Simulation summary

W2MoVO8 in Cmm2 by HSE06 hybrid DFT (remark: doubtful: it includes the strain energy of another functional's geometry) → E_form -2.02 eV/atom
Ge2TeSeS5 in Cm, no. 8 by rev-vdW-DF2 → E_form -0.17 eV/atom
LiAlSe2 in I-42d by PET-MAD-S 1.6 (machine-learned potential) → E_form -1.27 eV/atom
Y3Pt2Cd4 in C2/m, no. 12 by r2SCAN meta-GGA → E_form -0.74 eV/atom
Sr2P2O7 in C2/m, no. 12 by SevenNet-0+D3(BJ) (machine-learned potential) → E_form -2.85 eV/atom
Hf2VTe6 in C2/m, no. 12, free-standing 2D crystal, 1-layer by HSE06+D3(BJ) (remark: doubtful: it includes the strain energy of another functional's geometry) → E_form -0.62 eV/atom
TaV2Ga in P4/mmm, no. 123 by OFR2 (remark: doubtful: it includes the strain energy of another functional's geometry) → E_form -0.17 eV/atom
Cu2SiSe2S in Cmc2_1, no. 36 by MS2 (remark: doubtful: it includes the strain energy of another functional's geometry) → E_form -0.26 eV/atom
Fe3Pt2Ni in C2/m, no. 12 by GAM (remark: doubtful: it includes the strain energy of another functional's geometry) → E_form -0.10 eV/atom
GaAl3As3Sb in P3m1, no. 156 by r2SCAN meta-GGA → E_form -0.46 eV/atom
CuBiSF2 in Cmcm, no. 63 by SevenNet-0 (machine-learned potential) → E_form -1.29 eV/atom
Rb2ReBr6 in Fm-3m by revTPSS (remark: not the ground state; doubtful: it includes the strain energy of another functional's geometry) → E_form -1.09 eV/atom
Hf2Ag5Au3 in Amm2, no. 38 by DFT-LDA → E_form -0.15 eV/atom
Sr2IrGe in R3m, no. 160 by DFT-LDA (remark: doubtful: it includes the strain energy of another functional's geometry) → E_form -0.49 eV/atom
Hf2Zr3Se4Te6 in Cm, no. 8 by rVV10 → E_form -0.99 eV/atom
KHfO3 in C2/m by AM05 (remark: doubtful: it includes the strain energy of another functional's geometry) → E_form -2.53 eV/atom
ZrMoTe4 in Cm, no. 8 by r2SCAN meta-GGA (remark: doubtful: it includes the strain energy of another functional's geometry) → E_form -0.54 eV/atom
ZrTa5Nb4 in P4/mmm by DFT (PBEsol) → E_form 0.03 eV/atom
LiCdTi2Al2Ga2 in Fmm2, no. 42 by r2SCAN+SOC (remark: doubtful: it includes the strain energy of another functional's geometry) → E_form -0.31 eV/atom
SrNiSi3 in I4mm by HSE06 hybrid DFT (remark: doubtful: it includes the strain energy of another functional's geometry) → E_form -0.43 eV/atom
La2Cr2CSi2 in I4/mmm by DFT (PBEsol) → E_form -0.48 eV/atom
Zr3Au2Zn4 in C2/m by r2SCAN+SOC (remark: doubtful: it includes the strain energy of another functional's geometry) → E_form -0.48 eV/atom
InMnF3 in C2/m by r2SCAN meta-GGA (remark: not the ground state) → E_form -2.41 eV/atom
Mg2Sc2Pd5Pt7 in I-42m, no. 121 by DFT-LDA (remark: doubtful: it includes the strain energy of another functional's geometry) → E_form -0.78 eV/atom